Crystal & System & Method & Remark & σ$_{ion}$ (total, electron impact, 100 eV) [Å²] & σ$_{ion}$ (total, electron impact, 200 eV) [Å²] & σ$_{ion}$ (total, electron impact, 500 eV) [Å²] & σ$_{ion}$ (total, electron impact, 1000 eV) [Å²] \\
\hline
gaseous MoO2Cl2(NMe3) & name: dichlorodioxo(trimethylamine)molybdenum & binary-encounter-Bethe (BEB) theory on Hartree-Fock orbitals with an ωB97M-V threshold & not checked against measurements; Hartree-Fock's electronic state may differ from DFT's & 21.3 & 17.5 & 10.5 & 6.42 \\
gaseous BCl3(OH2) & name: aquatrichloroboron & binary-encounter-Bethe (BEB) theory on Hartree-Fock orbitals with an ωB97M-V threshold & not checked against measurements & 12.8 & 10.0 & 5.85 & 3.53 \\